formula & symmetry & method & C44 [GPa] & ν$_{VRH}$ & polycrystalline longitudinal elastic wave velocity v$_{l}$ [km s⁻¹] & transverse sound velocity v$_{t}$ of the polycrystalline aggregate [km s⁻¹] & Debye temperature Θ$_{D}$ from the average sound velocity [K] \\
\hline
Ti$_{4}$RuRh intermetallic & P4/mmm & SevenNet-0 (machine-learned potential) & 37.90 & 0.400 & 5.695 & 2.324 & 313.9 \\
NbMo2CrN4 & P3m1 & MACE-MPA-0 (machine-learned potential) & 160.3 & 0.307 & 8.465 & 4.470 & 693.0 \\